r2SCAN+rVV10 run on SbTeF7 (P1) finished: V/N = 14.8 A^3/atom
DFT-r2SCAN run on Mn3Ga2C (P4_132) finished: largest atomic magnetic moment = 2.76 μB, magnetic polarization J = 0.00 T, spin polarization ratio at the Fermi energy (absolute value) = 0.00 %, lowest energy among non-FM spin configurations, referenced to FM = -35 meV per magnetic atom